DFT results

GeH4 adsorbed on bare bixbyite Y2O3(111), coverage 0.52 per nm², intact; RPBE-D3//r2SCAN+rVV10 (remark: not checked against measurements); adsorption energy (negative if bound) -0.42 eV
solid Fe(C4H6)(CO)3 (C4H6 has SMILES C=CC=C), molecular crystal, space group P212121; rev-vdW-DF2 (remark: this method missed its lab check on differences between like compounds; melting and decomposition are ignored; this method overstates metal-organics' vapor pressures, on average over tenfold; this functional's sublimation energies depend on the pseudopotentials); log10 of the vapor pressure in Pa (-50 °C) -0.9; log10 of the vapor pressure in Pa (0 °C) 2.0; log10 of the vapor pressure in Pa (25 °C) 3.1; log10 of the vapor pressure in Pa (50 °C) 4.0; sublimation temperature at a vapor pressure of 1 Torr 275 K
alpha-Al2O3 in R-3c, B on O's site; HSE06 (remark: the host's gap may be too narrow); transition level above valence band (-2/-3) 7.51 eV; transition level below conduction band (-2/-3) 0.60 eV
polar Pca2₁ phase of ZrO₂ with 6.25 cat.% Gd and compensating vacancies on 1.56% of O sites, (001) film, biaxial strain ε = 0%, one quasi-random cation arrangement in a Zr₃₀Gd₂O₆₃ cell; r2SCAN (remark: not checked against measurements); mean static permittivity (at fixed strain) 27.1; static permittivity normal to the film (at fixed strain) 31.6; mean optical permittivity 4.95; static permittivity along the long axis a (at fixed strain) 21.7; static permittivity along b (at fixed strain) 28.0; static permittivity along the polar axis c (at fixed strain) 31.6
RhAl in Pm3̄m, nitrogen atoms inserted at random interstitial positions, concentration of 11.8 per 100 host sites; PBEsol (remark: a cell changed shape, which a film might not allow; not fully relaxed); density 7.79 g/cm³; volume change from the perfect crystal with as many sites (uncertain by 0.5 points or more) 8.3 %
bare (0001) face of ruthenium, (1-ethyl-1,4-cyclohexadiene)(ethylbenzene)ruthenium adsorbed on a full inhibitor layer of acetylacetone (enol) (bound by Hacac → C5H7O2* + ½ H2; 2.5 per nm²), less one molecule per cell,, 1.57 nm² of surface per supercell; transition-state theory on optB88-vdW//r2SCAN+rVV10 (remark: not checked against measurements; with estimated vibrations); Arrhenius activation energy of molecular desorption (250 °C) 1.24 eV; log10 of the rate constant of molecular desorption in s⁻¹ (150 °C) 4.3; log10 of the rate constant of molecular desorption in s⁻¹ (250 °C) 7.2; log10 of the rate constant of molecular desorption in s⁻¹ (350 °C) 9.1
Al(N(CH₃)₂)2(acetylacetonate) adsorbed on IrAl(110) with mixed Al–Ir termination, acac: acetylacetonate; RPBE//rev-vdW-DF2 (remark: the same calculation in rev-vdW-DF2 missed its lab check); adsorption energy (negative if bound) 0.25 eV; formation energy (against Al(s), CH4(g), H2O(g), NH3(g) and H2(g)) 9.11 eV
2H-WSe2 in P63/mmc, Cr on W's site; G0W0 from r2SCAN + r2SCAN+rVV10 relaxation energies (remark: a lower state may be missing; less sure for a partly filled d or f shell; not converged with the cell's size; not checked against measurements); transition level above valence band (0/-1) 1.27 eV